compound & system & method & remark & core-level O 1s binding-energy shift (relative to its element's mean in the defect-free film) [eV] \\
\hline
a-InGaZnO4 (cooling rate 270 K/ps) & O atom (neighbours Zn at 1.91 Å (which has 4 O), Zn at 1.95 Å (3 O), Zn at 2.05 Å (4 O), In at 2.23 Å (5 O); 2.68 Å from the defect) at an O vacancy (charge 0; the missing O was bonded to 2 In, 1 Ga and 1 Zn; nearest metals Ga at 1.6 Å, In at 1.9 Å, Zn at 2.0 Å, In at 2.3 Å and In at 3.6 Å) & HSE06 ΔSCF on r2SCAN geometries & not checked against measurements; a learned potential made the glass & 0.33 \\